alpha-Al2O3 (space group R-3c), Hf on Al's site next to Si on Al's site, charge -1, spin 1/2, about C3 symmetry, nucleus: O with 4 Al at 1.83 to 1.99 Å, 4.14 Å from the atom with the most spin, mean of 3 alike; r2SCAN on HSE06 geometries (remark: this charge is never the stable one; in a test radical the isotropic part was over 25% off the all-electron value); ¹⁷O Fermi contact term: -6.30 MHz; ¹⁷O anisotropic hfi parameter (A∥ − a)/2: -0.50 MHz
beta-Ga2O3 (space group C2/m), vanadium (V, which isn't a vacancy) on Ga's site, charge 0, spin 1, on the Ga site with 6 O at a mean 2.00 Å, about Cs symmetry, nucleus: O with 2 Ga at 1.83 to 1.94 Å and 1 V at 1.98 Å, 1.98 Å from the atom with the most spin, mean of 2 alike; DD-PBE0 on HSE06 geometries; ¹⁷O Fermi contact term: 2.42 MHz; ¹⁷O anisotropic hfi parameter (A∥ − a)/2: 1.06 MHz; ¹⁷O quadrupole coupling constant: 4.22 MHz; atomic spin population (Voronoi partitioning): 0.025 electrons
monoclinic HfO2 (space group P21/c), Ba on Hf's site next to Nb on Hf's site, charge -2, spin 1/2, about C1 symmetry, nucleus: O with 1 Hf at 1.99 Å, 1 Nb at 1.99 Å and 1 Ba at 2.55 Å, 1.99 Å from the atom with the most spin; r2SCAN on HSE06 geometries (remark: in a test radical the isotropic part was over 25% off the all-electron value); ¹⁷O Fermi contact term: -0.47 MHz; ¹⁷O anisotropic hfi parameter (A∥ − a)/2: -5.02 MHz
tetragonal GeO$_2$, Cu$_\text{Ge}$, charge -2, spin 1/2, about C2h symmetry, nucleus: O with 2 Ge at 1.80 to 1.81 Å and 1 Cu at 2.00 Å, 2.0 Å from the atom with the most spin, mean of 2 alike; HSE06; ¹⁷O Fermi contact term: -30.2 MHz; ¹⁷O anisotropic hfi parameter (A∥ − a)/2: -6.58 MHz; atomic spin population (Voronoi partitioning): 0.032 electrons; site-projected net spin of s character (PAW sphere): 0.004 electrons; p-orbital spin population in the atom's PAW sphere: 0.027 electrons
monoclinic ZrO$_2$, Y$_\text{Zr}$-Y$_\text{Zr}$ associate, charge -1, spin 1/2, about C1 symmetry, nucleus: O with 3 Zr at 2.06 to 2.17 Å, 2.69 Å from the atom with the most spin; r2SCAN on HSE06 geometries (remark: this charge is never the stable one; in a test radical the isotropic part was over 25% off the all-electron value); ¹⁷O Fermi contact term: -18.3 MHz; ¹⁷O anisotropic hfi parameter (A∥ − a)/2: -16.2 MHz
low quartz (SiO$_2$), Zr$_\text{Si}$-F$_\text{O}$ associate, charge 0, spin 1/2, about C1 symmetry, nucleus: O with 2 Si at 1.62 Å, 3.36 Å from the atom with the most spin; PBEsol on HSE06 geometries (remark: this charge is never the stable one); ¹⁷O Fermi contact term: -114 MHz; ¹⁷O anisotropic hfi parameter (A∥ − a)/2: -4.63 MHz; ¹⁷O quadrupole coupling constant: -5.32 MHz; atomic spin population (Voronoi partitioning): 0.073 electrons
rutile TiO$_2$ (space group P4$_2$/mnm, No. 136), Ir$_\text{Ti}$, charge +1, spin 1, about D2h symmetry, nucleus: O with 3 Ti at 1.94 to 1.98 Å, 3.56 Å from the atom with the most spin, mean of 4 alike; r2SCAN on HSE06 geometries (remark: in a test radical the isotropic part was over 25% off the all-electron value); ¹⁷O Fermi contact term: -1.14 MHz; ¹⁷O anisotropic hfi parameter (A∥ − a)/2: -0.40 MHz
hexagonal La$_2$O$_3$ (space group P$\bar{3}$m1, No. 164), N$_\text{O}$-N$_\text{O}$ associate, charge +3, spin 1/2, on the O site with 4 La at a mean 2.39 Å and the O site with 4 La at a mean 2.39 Å, about Ci symmetry, nucleus: O with 4 La at 2.37 to 2.45 Å, 2.86 Å from the atom with the most spin, mean of 2 alike; DD-PBE0 on HSE06 geometries; ¹⁷O Fermi contact term: -2.96 MHz; ¹⁷O anisotropic hfi parameter (A∥ − a)/2: -1.85 MHz; ¹⁷O quadrupole coupling constant: -0.53 MHz; atomic spin population (Voronoi partitioning): 0.012 electrons